sapphire (alumina), Mg at the Al position next to Ge at the Al position (Mg_{Al}–Ge_{Al}), charge -1, spin 1/2, about C3 symmetry, nucleus: O with 3 Al at 1.82 to 1.94 Å and 1 Ge at 2.04 Å, 2.04 Å from the atom with the most spin, mean of 3 alike / HSE (remark: this charge is never the stable one) / net p spin on the atom (in its PAW sphere): 0.092 electrons
ferroelectric orthorhombic hafnium oxide, Y at the Hf position next to Ti at the Hf position (Y_{Hf}–Ti_{Hf}), charge 0, spin 1/2, about C1 symmetry, nucleus: O with 2 Hf at 2.13 to 2.25 Å, 1 Ti at 2.15 Å and 1 O at 2.25 Å, with the most spin / HSE (remark: a lower, rearranged state exists; the electron may be partly the host's own) / net p spin on the atom (in its PAW sphere): 0.507 electrons